DFT results

p(2×2)-O/Ir(111) (0.25 ML, fcc hollow), surface Ir atom (bonded to 9 Ir, and to O of the adsorbate; 1.2 Å below the adsorbate-free surface's top heavy atom; one of 2 alike) beside intact adsorbed hexafluoroacetylacetone (enol), adsorbed at a surface density of 0.98 × 10¹⁴ per cm²
functional: r2SCAN ΔSCF on r2SCAN+rVV10 geometries
remark: its lab check passed, but had no case like this; a bond of the surface opens
binding energy of the Ir 4f7/2 photoemission line (zero at the Fermi level, calibrated using one measured line): 60.51 eV
ΔBE(Ir 4f7/2) vs. the substrate peak: -0.30 eV
initial-state contribution to the Ir 4f7/2 core-level shift relative to the substrate peak: -0.32 eV
ΔBE_final(Ir 4f7/2) vs. substrate peak: 0.02 eV